First-principles data

| formula | symmetry | case | functional | remark | result |
|---|---|---|---|---|---|
| CoAgAl2(100) surface | I-4m2 | 11.0 Å thick film | r2SCAN+rVV10 | - | density of states within about 0.2 eV of the Fermi level 0.356 states/eV per atom |
| ordered Hf0.5Ti1.5P(100) surface | I4mm | 7.2 Å thick film | SCAN+rVV10 | - | density of states within about 0.2 eV of the Fermi level 0.989 states/eV per atom |
| Ti3MoC3(001) surface | Cmcm | 8.6 Å thick film | BEEF-vdW | - | density of states within about 0.2 eV of the Fermi level 0.290 states/eV per atom |
| TaAuAg(110) surface | P4/nmm | 6.0 Å thick film | HISS | - | density of states within about 0.2 eV of the Fermi level 0.312 states/eV per atom |
| Zr2Sn(001) surface | Pnma | 13.7 Å thick film | DFT-LDA | - | density of states within about 0.2 eV of the Fermi level 1.019 states/eV per atom |
| ScHfRhCo | F-43m | - | HISS | - | density of states within about 0.2 eV of the Fermi level 0.267 states/eV per atom; spin polarisation near the Fermi level 77.36 %; largest spin moment on one atom 1.711 μB |
| TaNb2 | I4/mmm | - | MS-PBEl | - | density of states within about 0.2 eV of the Fermi level 1.462 states/eV per atom; mean Fermi velocity 4.675 10⁵ m/s |
| TaMnRuGa(110) surface | F-43m | 8.5 Å thick film | DFT-LDA | - | density of states within about 0.2 eV of the Fermi level 0.760 states/eV per atom; spin polarisation near the Fermi level -33.36 %; largest spin moment on one atom 2.659 μB |
| TiZnBi | - | (001) thin film, t_film ≈ 14 Å, surface ∥ parent {001}_tet, As replacing the outermost Bi | r2SCAN meta-GGA | - | density of states within about 0.2 eV of the Fermi level 0.549 states/eV per atom |
| Au3In3Sb(0001) surface | R-3 | 11.2 Å thick film | DFT (PBEsol) | doubtful | density of states within about 0.2 eV of the Fermi level 0.381 states/eV per atom |
| Mg4NiCu2(0001) surface | R-3m | 7.0 Å thick film | DFT (PBEsol) | - | density of states within about 0.2 eV of the Fermi level 0.600 states/eV per atom |
| V4MoIr5(101) surface | P4/mmm | 8.1 Å thick film | DFT (PBEsol) | - | density of states within about 0.2 eV of the Fermi level 1.011 states/eV per atom |